{"formula": "Rb2MnF6", "sg": "P63mc", "xc": "a test of r2SCAN+U's magnetic order (no splitting calculated)", "mean AM spin splitting at the HSE06 level [eV]": 0.000}
{"formula": "Ba2La2Cu2Ti2O11", "sg": "P4/mmm", "xc": "a test of r2SCAN's magnetic order (no splitting calculated)", "mean AM spin splitting at the HSE06 level [eV]": 0.000}
{"formula": "Fe2O(PO4)", "sg": "I41md", "xc": "a study of an altermagnet's splitting in HSE06 (with r2SCAN+U's k-mesh correction)", "mean AM spin splitting at the HSE06 level [eV]": 0.297}
{"formula": "vanadium dioxide(M1)", "sg": "P2_1/c", "xc": "a test of r2SCAN+U's magnetic order (no splitting calculated)", "mean AM spin splitting at the HSE06 level [eV]": 0.000}
{"formula": "Cd2MnOsO6", "sg": "P2_1/m", "xc": "a study of an altermagnet's splitting in HSE06 (with r2SCAN's k-mesh correction)", "remark": "from a coarse k-mesh", "mean AM spin splitting at the HSE06 level [eV]": 0.016}
{"formula": "nickel tellurite (NiTeO3)", "sg": "Pnma", "xc": "a study of an altermagnet's splitting in HSE06 (with r2SCAN+U's k-mesh correction)", "mean AM spin splitting at the HSE06 level [eV]": 0.027}
{"formula": "HgMnF4", "sg": "I41md", "xc": "a study of an altermagnet's splitting in HSE06 (with r2SCAN's k-mesh correction)", "remark": "from a coarse k-mesh", "mean AM spin splitting at the HSE06 level [eV]": 0.049}
{"formula": "SrMn2Sb2", "sg": "I4_1md", "xc": "a study of an altermagnet's splitting in HSE06 (with r2SCAN's k-mesh correction)", "remark": "from a coarse k-mesh", "mean AM spin splitting at the HSE06 level [eV]": 0.083}
{"formula": "Nd2CuO4", "sg": "Cmce", "xc": "a study of an altermagnet's splitting in HSE06 (with r2SCAN's k-mesh correction)", "remark": "from a coarse k-mesh", "mean AM spin splitting at the HSE06 level [eV]": 0.009}
{"formula": "MnCrVSe3", "sg": "Cc", "xc": "a study of an altermagnet's splitting in HSE06 (with r2SCAN's k-mesh correction)", "remark": "from a coarse k-mesh", "mean AM spin splitting at the HSE06 level [eV]": 0.092}
{"formula": "Cu2FeGeS4", "sg": "I-42m", "xc": "a test of r2SCAN's magnetic order (no splitting calculated)", "mean AM spin splitting at the HSE06 level [eV]": 0.000}
{"formula": "Li6CoCl8", "sg": "Fm-3m", "xc": "a test of r2SCAN+U's magnetic order (no splitting calculated)", "mean AM spin splitting at the HSE06 level [eV]": 0.000}
{"formula": "pyrochlore Y2Mo2O7", "xc": "a test of r2SCAN's magnetic order (no splitting calculated)", "mean AM spin splitting at the HSE06 level [eV]": 0.000}
{"formula": "Rb2ZnFe2S4", "sg": "P4_2/nnm", "xc": "a study of an altermagnet's splitting in HSE06 (with r2SCAN's k-mesh correction)", "remark": "from a coarse k-mesh", "mean AM spin splitting at the HSE06 level [eV]": 0.126}
{"formula": "vanadium oxyhydroxide (VO(OH))", "sg": "Pmn2_1", "xc": "a test of r2SCAN's magnetic order (no splitting calculated)", "mean AM spin splitting at the HSE06 level [eV]": 0.000}
{"formula": "Fe2VO5", "sg": "C2/c", "xc": "a study of an altermagnet's splitting in HSE06 (with r2SCAN+U's k-mesh correction)", "remark": "from a coarse k-mesh", "mean AM spin splitting at the HSE06 level [eV]": 0.242}
{"formula": "LiLaFeTe3", "sg": "Cmcm", "xc": "a test of r2SCAN's magnetic order (no splitting calculated)", "mean AM spin splitting at the HSE06 level [eV]": 0.000}
{"formula": "potassium hexabromoosmate (K2OsBr6)", "sg": "P2_1/c", "xc": "a test of r2SCAN+rVV10's magnetic order (no splitting calculated)", "mean AM spin splitting at the HSE06 level [eV]": 0.000}
{"formula": "RbCu2F5", "sg": "C2/c", "xc": "a study of an altermagnet's splitting in HSE06 (with r2SCAN+rVV10's k-mesh correction)", "mean AM spin splitting at the HSE06 level [eV]": 0.069}
{"formula": "CrTcI7", "sg": "P4_2/m", "xc": "a test of r2SCAN+rVV10's magnetic order (no splitting calculated)", "mean AM spin splitting at the HSE06 level [eV]": 0.000}
{"formula": "orthorhombic gadolinium chromite", "xc": "a study of an altermagnet's splitting in HSE06 (with r2SCAN+U's k-mesh correction)", "mean AM spin splitting at the HSE06 level [eV]": 0.025}
{"formula": "NaSrCo2F7", "sg": "Imma", "xc": "a study of an altermagnet's splitting in HSE06 (with r2SCAN's k-mesh correction)", "remark": "from a coarse k-mesh", "mean AM spin splitting at the HSE06 level [eV]": 0.010}
{"formula": "Li2MnCrO4", "sg": "C2/c", "xc": "a study of an altermagnet's splitting in HSE06 (with r2SCAN+U's k-mesh correction)", "mean AM spin splitting at the HSE06 level [eV]": 0.079}
{"formula": "manganese(IV) selenite (Mn(SeO3)2)", "sg": "P2_1/c", "xc": "a test of r2SCAN+rVV10's magnetic order (no splitting calculated)", "mean AM spin splitting at the HSE06 level [eV]": 0.000}